At the DFT-r2SCAN level, rhombohedral ZnIn$_2$TiO$_6$ (space group R3) shows a nearest-neighbour Ti–O distance of 1.88 Å, a nearest-neighbour Zn–O distance of 1.97 Å and a nearest-neighbour In–O distance of 2.11 Å.
According to DFT-r2SCAN, LaScNi2P2 (space group P-3m1) has a nearest-neighbour Ni–P distance of 2.25 Å, a nearest-neighbour Sc–Ni distance of 2.80 Å and a nearest-neighbour La–P distance of 3.09 Å.
According to DFT-r2SCAN, tetragonal Fe$_2$NiCuN (space group P4/mmm) has a nearest-neighbour Ni–N distance of 1.88 Å, a nearest-neighbour Fe–N distance of 1.89 Å and a nearest-neighbour Fe–Cu distance of 2.66 Å.
At the r²SCAN+rVV10 level, cubic AgAt (space group F$\bar{4}$3m) shows a nearest-neighbour Ag–At distance of 2.90 Å.
According to DFT-r2SCAN, monoclinic HfTi$_2$Ni$_2$Pd$_2$As$_4$ (space group Pm) has a nearest-neighbour Ni–As distance of 2.31 Å, a nearest-neighbour Pd–As distance of 2.50 Å, a nearest-neighbour Ti–As distance of 2.55 Å and a nearest-neighbour Hf–As distance of 2.72 Å.
According to DFT-r2SCAN, hexagonal SrNiCuSi (space group P6$_3$mc) has a nearest-neighbour Ni–Si distance of 2.35 Å, a nearest-neighbour Cu–Si distance of 2.40 Å and a nearest-neighbour Sr–Ni distance of 2.99 Å.
At the DFT-r2SCAN level, orthorhombic Rh$_2$Pd$_2$Pt (space group Cmcm) shows a first-neighbor distance r(Rh–Rh) of 2.67 Å, a nearest-neighbour Rh–Pt distance of 2.69 Å and a first-neighbor distance r(Pd–Pd) of 2.73 Å.
At the DFT-r2SCAN level, monoclinic Ag$_8$Al$_3$ (space group C2/m) shows a nearest-neighbour Ag–Al distance of 2.79 Å.
At the DFT-r2SCAN level, monoclinic GdMoN$_3$ (space group C2/c) shows a nearest-neighbour Mo–N distance of 1.76 Å and a nearest-neighbour Gd–N distance of 2.32 Å.
According to DFT-r2SCAN, rhombohedral Na$_3$Tl$_3$PdO$_8$ (space group R$\bar{3}$m) has a nearest-neighbour Pd–O distance of 2.02 Å, a nearest-neighbour Tl–O distance of 2.28 Å and a nearest-neighbour Na–O distance of 2.42 Å.
According to r²SCAN+rVV10, monoclinic Hf$_2$Te$_3$ (space group C2/m) has a nearest-neighbour Hf–Te distance of 2.84 Å.
At the DFT-r2SCAN level, CaMgVO4F (space group C2/c) shows a nearest-neighbour V–O distance of 1.70 Å, a nearest-neighbour Mg–F distance of 1.92 Å and a nearest-neighbour Ca–F distance of 2.25 Å.
At the DFT-r2SCAN level, rhombohedral La$_2$Rh$_5$Zn$_{12}$ (space group R$\bar{3}$m) shows a nearest-neighbour Rh–Zn distance of 2.55 Å, a first-neighbor distance r(Rh–Rh) of 2.60 Å and a nearest-neighbour La–Rh distance of 2.93 Å.
According to DFT-r2SCAN, Pt2Au7 (space group P-62m) has a nearest-neighbour Pt–Au distance of 2.75 Å and a first-neighbor distance r(Au–Au) of 2.81 Å.
According to DFT-r2SCAN, orthorhombic Hf$_3$SnC (space group Cmcm) has a nearest-neighbour Hf–C distance of 2.27 Å and a nearest-neighbour Hf–Sn distance of 2.97 Å.
According to DFT-r2SCAN, AlGe (space group Cm) has a nearest-neighbour Al–Ge distance of 2.48 Å.
At the DFT-r2SCAN level, orthorhombic Sr$_2$MnCrN$_4$ (space group Pmmn) shows a nearest-neighbour Cr–N distance of 1.73 Å, a nearest-neighbour Mn–N distance of 1.99 Å and a nearest-neighbour Sr–N distance of 2.54 Å.
According to DFT-r2SCAN, tetragonal Cr$_2$RhPt (space group I$\bar{4}$m2) has a nearest-neighbour Cr–Pt distance of 2.66 Å and a nearest-neighbour Cr–Rh distance of 2.66 Å.
According to DFT-r2SCAN, monoclinic LiMgAl$_3$H$_{12}$ (space group P2$_1$/c) has a nearest-neighbour Al–H distance of 1.60 Å, a nearest-neighbour Mg–H distance of 1.88 Å and a nearest-neighbour Li–H distance of 1.90 Å.
According to DFT-r2SCAN, rhombohedral Mg$_6$PtIn (space group R$\bar{3}$m) has a nearest-neighbour Mg–Pt distance of 2.75 Å, a first-neighbor distance r(Mg–Mg) of 2.78 Å and a nearest-neighbour Mg–In distance of 3.00 Å.
At the DFT-r2SCAN level, monoclinic K$_2$Pd(CN)$_4$ (space group P2$_1$/c) shows a nearest-neighbour C–N distance of 1.16 Å, a nearest-neighbour Pd–C distance of 1.98 Å and a nearest-neighbour K–N distance of 2.80 Å.
According to DFT-r2SCAN, tetragonal Mn$_2$VGe (space group P4/mmm) has a nearest-neighbour Mn–Ge distance of 2.66 Å and a nearest-neighbour Mn–V distance of 2.66 Å.
According to DFT-r2SCAN, trigonal CeZnGeH (space group P3m1) has a nearest-neighbour Zn–H distance of 1.81 Å, a nearest-neighbour Ce–H distance of 2.45 Å and a nearest-neighbour Zn–Ge distance of 2.46 Å.
At the DFT-r2SCAN level, tetragonal La$_2$CoCu (space group P4/mmm) shows a nearest-neighbour La–Co distance of 3.09 Å and a nearest-neighbour La–Cu distance of 3.16 Å.
According to r²SCAN+U, triclinic Mn$_7$W(PO$_4$)$_{12}$ (space group P1) has a nearest-neighbour P–O distance of 1.51 Å, a nearest-neighbour Mn–O distance of 1.85 Å and a nearest-neighbour W–O distance of 1.88 Å.
According to DFT-r2SCAN, monoclinic Na$_2$NpO$_3$ (space group C2/m) has a nearest-neighbour Np–O distance of 2.25 Å and a nearest-neighbour Na–O distance of 2.38 Å.
At the DFT-r2SCAN level, monoclinic La$_8$Y$_2$Mg (space group C2/m) shows a nearest-neighbour La–Y distance of 3.41 Å, a nearest-neighbour La–Mg distance of 3.46 Å and a first-neighbor distance r(La–La) of 3.47 Å.
At the DFT-r2SCAN level, monoclinic Tl$_2$Ca$_2$RuO$_6$ (space group C2/m) shows a nearest-neighbour Ru–O distance of 1.95 Å, a nearest-neighbour Ca–O distance of 2.32 Å and a nearest-neighbour Tl–O distance of 2.55 Å.
According to r²SCAN+rVV10, monoclinic C$_{32}$H$_{22}$CuF$_2$N$_6$S$_4$ (space group C2/m) has a nearest-neighbour C–H distance of 1.08 Å, a nearest-neighbour C–N distance of 1.16 Å, a nearest-neighbour C–F distance of 1.35 Å, a first-neighbor distance r(C–C) of 1.38 Å, a nearest-neighbour C–S distance of 1.73 Å and a nearest-neighbour Cu–S distance of 2.27 Å.
At the DFT-r2SCAN level, rhombohedral RhSe (space group R3m) shows a nearest-neighbour Rh–Se distance of 2.45 Å.
According to r²SCAN+rVV10, monoclinic (ClO$_2$)RhF$_5$ (space group P2$_1$/c) has a nearest-neighbour Cl–O distance of 1.42 Å and a nearest-neighbour Rh–F distance of 1.85 Å.
According to DFT-r2SCAN, BaRh4P2 (space group P42/mnm) has a nearest-neighbour Rh–P distance of 2.40 Å and a nearest-neighbour Ba–P distance of 3.00 Å.